Within r2SCAN+rVV10, Rh2SbTe2 (P63/mmc) is found to have a volume of 22.1 Å³/atom. Ba2N2Te (C2/c) was studied in r2SCAN+rVV10, where its largest spin moment within a sphere equals 0.24 μB and its best other order less best altermagnet equals -54 meV per magnetic atom. lead fluoroberyllate (Pnma) was studied in r2SCAN+SOC, where its valence spin splitting equals 0.00 meV, its valence spin splitting coefficient α equals 0.00 eV Å, its conduction spin splitting equals 0.00 meV and its conduction spin splitting coefficient α equals 0.00 eV Å. C21H24O11 (P1) was studied in r2SCAN+rVV10 shifted to the HSE06 gap, where its refractive index at 589 nm (at 30° from c) equals 1.55, its refractive index at 589 nm (at 26° from b) equals 1.65 and its refractive index at 589 nm (at 45° from a) equals 1.75. Within DFT-r2SCAN, LiCaHg (Cmcm) is found to have a reflectance (450 nm) of 75 %, a reflectance (550 nm) of 75 %, a reflectance (633 nm) of 75 % and a reflectance (650 nm) of 74 %. Within DFT-r2SCAN, EuNi2P2 (I4/mmm) is found to have a nearest neighbours (Ni–P) of 2.28 Å and a nearest neighbours (Eu–P) of 3.03 Å. Within r2SCAN+rVV10, C44H30N4 (P-1) is found to have a mean Bader basin volume (C) of 10.8 Å³, a mean Bader basin volume (H) of 6.3 Å³ and a mean Bader basin volume (N) of 14.5 Å³. AuAlS2 (P2/c) was studied in DFT-r2SCAN, where its energy of formation equals -0.81 eV/atom.